Computed values

Al2 As1 P1 (space group R3m), superlattice period 1 + 1 by DFT-PBEsol => volume 22 Å³ per atom
Bi2 S1 Se2, ultrathin sheet by PBE+D4 => E_vac − E_VBM 6.0 eV